intermetallic Al3Ni (space group Pnma) (0.2 atomic percent excess aluminum) was studied in RPBE + dilute-defect thermodynamics (remark: the same calculation in r2SCAN missed its lab check on diffusion in compounds; a lower path may exist), where its effective activation energy for Ni vacancy-mediated diffusion along the a axis at 300 °C (formation + migration) equals 2.38 eV, its total effective activation energy Qa for diffusion parallel to the a axis by the Al antisite/vacancy defect pair at 300 °C, sum of formation and migration terms equals 2.65 eV and its total effective activation energy Qa for diffusion parallel to the a axis by the Ni antisite/vacancy defect pair at 300 °C, sum of formation and migration terms equals 4.72 eV. dinickel silicide (Ni2Si) (space group Pnma) (0.2 atomic percent excess silicon) was studied in RPBE + dilute-defect thermodynamics (remark: the same calculation in r2SCAN missed its lab check on diffusion in compounds), where its effective activation energy for Ni vacancy-mediated diffusion along the a axis at 300 °C (formation + migration) equals 1.20 eV, its total effective activation energy Qa for diffusion parallel to the a axis by the Si antisite/vacancy defect pair at 300 °C, sum of formation and migration terms equals 0.94 eV, its total effective diffusion barrier (formation + migration) for Ni_i along [100] at 300 °C equals 4.05 eV and its total effective diffusion barrier (formation + migration) for Si_i along [100] at 300 °C equals 3.08 eV. intermetallic Ni5Al3 (space group Cmmm) (Al content 0.2 at.% above stoichiometry, b axis longer than a) was studied in RPBE + dilute-defect thermodynamics (remark: the same calculation in r2SCAN missed its lab check on diffusion in compounds), where its effective activation energy for Ni vacancy-mediated diffusion along the a axis at 300 °C (formation + migration) equals 1.98 eV and its total effective diffusion barrier (formation + migration) for Ni_i along [100] at 300 °C equals 4.07 eV. nickel monosilicide (NiSi) (space group Pnma) (0.2 atomic percent excess silicon) was studied in RPBE + dilute-defect thermodynamics (remark: the same calculation in r2SCAN missed its lab check on diffusion in compounds; a lower path may exist), where its effective activation energy for diffusion via Ni vacancies along the b axis at 300 °C (formation + migration) equals 1.96 eV and its total effective activation energy Qb for diffusion parallel to the b axis by the Si antisite/vacancy defect pair at 300 °C, sum of formation and migration terms equals 1.71 eV. Ni3Si (space group Pm-3m) (0.2 at.% excess Ni) was studied in r2SCAN + dilute-defect thermodynamics (remark: this method missed its lab check on diffusion in compounds; uses lower magnetic states in which it wasn't relaxed), where its effective diffusion activation energy at 300 °C, Ni-site vacancy mechanism, E_f + Em equals 2.83 eV, its effective diffusion activation energy at 300 °C, Si-site vacancy mechanism, E_f + Em equals 3.58 eV, its apparent diffusion activation energy at 300 °C, Ni antisite–vacancy complex mechanism, formation plus migration equals 3.26 eV, its apparent diffusion activation energy at 300 °C, Si antisite–vacancy complex mechanism, formation plus migration equals 4.70 eV, its effective activation energy for divacancy-mediated diffusion at 300 °C (formation + migration) equals 3.84 eV and its apparent activation energy for interstitial-mediated diffusion at 300 °C, Ni interstitial, formation plus migration equals 3.57 eV.